DFT results

rev-vdW-DF2 predicts that MoBr adsorbed on Mo(110) precovered with 23.2 B per nm² (1.12 nm² cell) has a shortest bond from adsorbate Mo to surface B of 2.19 Å, a shortest bond from adsorbate Mo to surface Mo of 3.02 Å and a Mo-Br bond length within the adsorbate of 2.40 Å.
DFT (r2SCAN) predicts that ZrN (space group Fm-3m) (remark: not checked against measurements) has a bulk ballistic conductance per area at 300 K (along [001]) of 1.05 ×10¹⁵ S/m².
CCSD(T)//ωB97X-D3(BJ) gives SH⁻ formation from gaseous SiH(SH) by electron-induced ion-pair dissociation, leaving SiH⁺ (remark: not checked against measurements) a thermochemical threshold energy at 0 K of 9.44 eV.
scalar-relativistic r²SCAN gives an isolated pair of neutral Na and P atoms (lowest electronic state found) an energy of the next electron configuration found above the lowest (0.15 Å apart) of 0.30 eV, an energy of the next electron configuration found above the lowest (0.2 Å apart) of 0.23 eV, an energy of the next electron configuration found above the lowest (0.25 Å apart) of 0.18 eV, an energy of the next electron configuration found above the lowest (0.3 Å apart) of 0.11 eV, an energy of the next electron configuration found above the lowest (0.35 Å apart) of 0.42 eV and an energy of the next electron configuration found above the lowest (0.7 Å apart) of 0.84 eV.
B2GP-PLYP-D3(BJ)//ωB97X-D3(BJ) gives the gas-phase dissociative ionization e⁻ + SiMe2(nBu) → SiMe2⁺ + nBu + 2 e⁻ (remark: not checked against measurements) a thermochemical threshold energy at 0 K of 10.20 eV.
DFT (r2SCAN) gives a Zn atom (bonded to 4 O; 3.20 Å from the defect) at an O vacancy (charge 0; the missing O was bonded to 2 Ga and 1 Zn; nearest metals Zn at 1.6 Å, Ga at 1.8 Å, Ga at 1.8 Å, Zn at 3.2 Å and In at 3.4 Å) in amorphous InGaZnO4 quenched at 270 K/ps (remark: such values missed their lab check; a learned potential made the glass) a quadrupole coupling C_Q of ⁶⁷Zn of 20.8 MHz and a field-gradient asymmetry η of 0.75.
one-shot HSE06 on r²SCAN+rVV10 orbitals and geometries predicts that a free-standing (100) film of 6 cation layers cut from monoclinic (P21/c) Hf0.5Zr0.5O2 (Hf and Zr in alternate planes, with 4 H2O taken up on each face per 27 Å² cell) (remark: not checked against measurements) has an energy relative to the bulk monoclinic (P21/c) phase and free H2O at 0 K of -172.0 meV per cation.
transition-state theory on rev-vdW-DF2//r²SCAN+rVV10 gives the reaction [C4H9S]* + Ru(tmm)(CO)3 → [C4H9S]Ru(tmm)(CO)2* + CO (Ru(tmm)(CO)3 = tricarbonyl(trimethylenemethane)ruthenium) at a full inhibitor layer of butanethiol (bound by BuSH + OH* → C4H9S* + H2O; 3.0 per nm²), less one molecule per cell, on hydroxylated m-ZrO2(-111), bridging OH coverage 4.5 nm⁻² (A = 1.33 nm², P = 10 Pa) (remark: not checked against measurements; an unconfirmed saddle; with estimated vibrations) a Arrhenius activation energy of the reaction from the adsorbed state (250 °C) of 1.68 eV, a log10 of the rate constant of the reaction from the adsorbed state in s⁻¹ (250 °C) of -3.1, a log10 of the reverse rate constant in s⁻¹ (250 °C) of 5.6 and a log10 of the reaction probability per collision (250 °C) of -13.7.